Simulation summary

* CH3CH2CH3(ads) → CH3CH2CH2(ads) + H(ads) on Al/Cu-terminated θ-CuAl2(101): r²SCAN+rVV10//rev-vdW-DF2 (remark: not checked against measurements) reaction energy with each species adsorbed separately -0.05 eV